{"compound": "Pt2FeAl", "space_group": "I4/mmm", "method": "DFT-r2SCAN", "magnetic moment [Bohr magnetons per atom]": 0.9}
{"compound": "double perovskite Ba2MoNiO6", "space_group": "Fm-3m", "method": "DFT-r2SCAN", "magnetic moment [Bohr magnetons per atom]": 0.0}
{"compound": "O12Sc7Y", "space_group": "C2/c", "method": "DFT-HSE06", "formation energy from the elements [eV atom⁻¹]": -3.7}
{"compound": "N3YZr2", "space_group": "P-3m1", "method": "DFT-r2SCAN", "shear modulus μ [GPa]": 158, "Young's modulus E [GPa]": 385}
{"compound": "Ac10HN9", "space_group": "P4/m", "method": "r2SCAN+rVV10", "formation energy from the elements [eV atom⁻¹]": -1.3}
{"compound": "Au3N6Ti8", "space_group": "P63/mmc", "method": "DFT-r2SCAN", "formation energy from the elements [eV atom⁻¹]": -1.5}
{"compound": "zircon-type BO4Ta", "system": "interstitial Cu atom", "method": "the study of a defect (r2SCAN, against HSE06's band edges)", "mid-gap defect formation energy in the most favourable chemical-potential limit [eV]": 3.69, "copper interstitial defect formation energy relative to the pure element, with the Fermi level at midgap [eV]": 3.69}
{"compound": "Nb2O12Sr7", "space_group": "P2/c", "method": "MS2", "V/N [Å³/atom]": 15}
{"compound": "H8K2Zn3", "space_group": "P21/c", "method": "DFT-r2SCAN", "formation energy from the elements [eV atom⁻¹]": -0.2}
{"compound": "Li2Sr2Mg2SiTe3", "space_group": "P-3m1", "method": "DFT-r2SCAN", "shear modulus μ [GPa]": 27, "Young's modulus E [GPa]": 66}
{"compound": "HfO3Rb2", "space_group": "Cmcm", "method": "DFT-HSE06", "theoretical bandgap energy [eV]": 5.0}
{"compound": "Fe4SbSi", "space_group": "P4/mmm", "method": "DFT-r2SCAN", "crystallographic density Dx [g/cm^3]": 5.31, "signed distance to the hull of all other phases (positive above) [meV per atom]": 548, "atomisation energy per atom [eV atom⁻¹]": 3.91, "density of states at the Fermi level [per eV per atom]": 0.59}
{"compound": "CoNi", "space_group": "R-3m", "method": "DFT-r2SCAN", "crystallographic density Dx [g/cm^3]": 9.22, "signed distance to the hull of all other phases (positive above) [meV per atom]": 35, "atomisation energy per atom [eV atom⁻¹]": 4.68, "density of states at the Fermi level [per eV per atom]": 0.91}
{"compound": "Al32Co15Zr12", "space_group": "R-3m", "method": "DFT-r2SCAN", "magnetic moment [Bohr magnetons per atom]": 0.1}
{"compound": "Hf2LiN3", "space_group": "P-3m1", "system": "neutral missing N atom", "method": "DFT-PBEsol", "net magnetic moment of the vacancy supercell relative to the pristine supercell [μB]": 0.00}
{"compound": "LiN3Ta2", "space_group": "Pmmn", "method": "DFT-r2SCAN", "shear modulus μ [GPa]": 168, "Young's modulus E [GPa]": 409}